a free-standing (100) film of 12 cation layers cut from tetragonal (P42/nmc) Hf0.5Zr0.5O2, indexed on a 3.6 × 3.6 × 5.2 Å cell, Hf and Zr in alternate planes, bare
functional: r2SCAN+rVV10
remark: not checked against measurements; it may have no barrier to the lower form; only metastable
mean bond length of O bound to 2 cations (at the face with the higher vacuum level): 2.06 Å
mean Bader charge of O bound to 2 cations (at the face with the higher vacuum level): -1.26 e
mean bond length of O bound to 3 cations (at the face with the higher vacuum level): 2.16 Å
mean Bader charge of O bound to 3 cations (at the face with the higher vacuum level): -1.31 e

free-standing (001) slab of polar orthorhombic (Pca21) HfO2 with 6 cation layers, polar axis c, in-plane lattice relaxed, with areas as cut, with 1 × (OH⁻ added on the positive face and H⁺ added on the negative face) per 26 Å² cell
functional: r2SCAN+rVV10
remark: not checked against measurements
mean bond length of O bound to 2 cations (at the polarization's negative face): 2.00 Å
mean Bader charge of O bound to 2 cations (at the polarization's negative face): -1.25 e
mean bond length of O bound to 3 cations (at the polarization's negative face): 2.15 Å
mean Bader charge of O bound to 3 cations (at the polarization's negative face): -1.35 e
mean bond length of OH bound to 2 cations (at the polarization's negative face): 2.17 Å
mean Bader charge of OH bound to 2 cations (at the polarization's negative face): -0.68 e

a free-standing (001) film of 6 cation layers cut from polar orthorhombic (Pca21) ZrO2, polar axis c, with 2 × (OH⁻ added on the positive face and H⁺ added on the negative face) per 27 Å² cell, faces named by its polarization as cut
functional: r2SCAN+rVV10
remark: not checked against measurements; the film left that phase as it relaxed, and what it became depends on the search
mean bond length of O bound to 2 cations (at the polarization's positive face): 2.00 Å
mean Bader charge of O bound to 2 cations (at the polarization's positive face): -1.24 e
mean bond length of O bound to 3 cations (at the polarization's positive face): 2.13 Å
mean Bader charge of O bound to 3 cations (at the polarization's positive face): -1.33 e
mean bond length of OH bound to 2 cations (at the polarization's positive face): 2.18 Å
mean Bader charge of OH bound to 2 cations (at the polarization's positive face): -0.69 e